DFT results

With rev-vdW-DF2, we obtain for CpH adsorbed on Rh(111) precovered with 7.9 CO per nm² (1.01 nm² of surface per periodic cell) a shortest C–Rh bond length between adsorbate and surface of 2.14 Å and a longest C–C bond in the adsorbed species of 1.51 Å.